First-principles data

Task: estimate the TASK result for As2TeSeBr2 (space group #6).
Answer: orientationally averaged effective hole mass (harmonic average) 0.944 mₑ